Calculated properties

When NaCuMgSnSe4 in I-4 is calculated with GGA-PBEsol, the hole mass (harmonic mean over directions) is 0.253 m_e, the shear modulus (Hill average) is 11.13 GPa, the Young's modulus (Hill average) is 30.81 GPa, the elastic constant C11 is 51.84 GPa and the elastic constant C12 is 40.55 GPa. We ran rVV10 on RhGaBr6 in C2 (remark: doubtful) and found that its hole mass (harmonic mean over directions) is 1.708 m_e. We ran GGA-PBEsol on LaZrBiO6 in P312 (remark: doubtful) and found that its hole mass (harmonic mean over directions) is 3.227 m_e. When CdHgZn3Te5 in R3m is calculated with r2SCAN-L, the hole mass (harmonic mean over directions) is 0.214 m_e. We ran GFN1-xTB (tight binding) on W2MoS5Se in Cm (remark: doubtful: it relaxed to a cell whose proportions differ from the given one's by over 8%) and found that its hole mass (harmonic mean over directions) is 0.734 m_e. When Ag2HfCl2Br4 in C2/m is calculated with GGA-PBEsol, the hole mass (harmonic mean over directions) is 1.599 m_e. When CsRb3O4 in C2 is calculated with GGA-PBEsol (remark: doubtful), the hole mass (harmonic mean over directions) is 6.809 m_e. We ran r²SCAN on MgZnSeTe in R3m and found that its hole mass (harmonic mean over directions) is 0.295 m_e. We ran rVV10 on ZnPSeS2 in P-1 (remark: doubtful) and found that its hole mass (harmonic mean over directions) is 0.709 m_e. We ran AK13 on Ge2Sn4Se5Te in P3m1 and found that its hole mass (harmonic mean over directions) is 1.533 m_e. When Li3AgBr3I in Cm is calculated with r²SCAN (remark: doubtful), the hole mass (harmonic mean over directions) is 1.909 m_e. We ran r²SCAN on MgZn2In2O6 in R3m and found that its hole mass (harmonic mean over directions) is 0.946 m_e. We ran mTASK on Al2CO in P-4m2 and found that its hole mass (harmonic mean over directions) is 0.684 m_e. When Ba4Li3AgAs4 in Imm2 is calculated with r2SCAN+rVV10, the hole mass (harmonic mean over directions) is 0.288 m_e. We ran r²SCAN on Li8Po3Te in Pm-3m and found that its hole mass (harmonic mean over directions) is 0.415 m_e, its highest zone-centre vibration of the computed cell is 383.0 cm⁻¹ and its energy of mixing from Li2Po and Li2Te in the Fm-3m structure is 1.559 meV/atom. When SnZrBr6 in R-3 is calculated with AM05, the hole mass (harmonic mean over directions) is 1.423 m_e, the shear modulus (Hill average) is 9.10 GPa, the Young's modulus (Hill average) is 21.35 GPa, the elastic constant C11 is 20.52 GPa and the elastic constant C12 is 0.62 GPa.